Compound; Space group; System; Functional; Result
LiAg3Cl4; I-42m, no. 121; -; HISS+SOC; computed Eg (direct) 4.007 eV
HgBi2; P-3m1, no. 164; (11-20) face, 9.0 Å thick layer; v2-sregTM; conduction band minimum below the vacuum level 3.66 eV
Ba5SrZn6Ga2; P1, no. 1; close dopant pair; GGA-PBEsol; "DOS within ~0.4 eV of EF 0.808 states/eV per atom; pair association energy (negative favors association) -0.012 eV"
Pb4SnSe5; Immm, no. 71; (100) face, 4.3 Å thick layer; r²SCAN; conduction band minimum below the vacuum level 3.18 eV